Simulation summary

interstitial O near the interface of amorphous HfO2 on amorphous InGaZn4O7, 1.6 Å into the amorphous HfO2 from interface 2, bonded to 1 O at charge +2, bonded to 1 Hf + 1 In + 2 Zn at charge -2 by HSE06 (remark: one site in one model; a metastable level; its depth differs with its charge; this method missed its lab check; includes rebonding) → vertical transition level relative to the a-InGaZn4O7 valence band maximum, q = +1 → 0 3.29 eV, Franck-Condon shift in the final state of the +1 → 0 charge transition 1.34 eV, vertical transition level relative to the a-InGaZn4O7 valence band maximum, q = 0 → +1 0.41 eV, Franck-Condon shift in the final state of the 0 → +1 charge transition 1.54 eV, offset ΔQ of the potential energy minima in the configuration coordinate diagram, +1/0 6.2 amu^½ Å